r2SCAN run on tantalum(III) nitride(100) slab in Fm-3m, cubic, slab thickness 15.4 Å, stepped cut, lateral cell dimensions 3.11 × 6.22 Å, one of the two faces, Ta at depth 0.35 Å from its uppermost atom (remark: in r2SCAN the structure is unstable, or nearly so, even before it's strained; may depend on the slab's thickness; r2SCAN probably overstates the clean faces' magnetism; the clean faces are a reconstruction, which may need heat to form; the slab has begun to turn into another phase) finished: q_Bader = 2.00 e, minimum Ta-N distance = 2.028 Å
r2SCAN run on strontium titanium trioxide(111) slab in Pm-3m, cubic, cubic perovskite structure, 15.8 Å thick slab, stepped termination in a 5.52 Å × 9.57 Å in-plane cell, for the O atom 0.65 Å beneath the topmost atom (remark: in r2SCAN the structure is unstable, or nearly so, even before it's strained; may depend on the slab's thickness) finished: q_Bader = -1.23 e, minimum O-Ti distance = 1.765 Å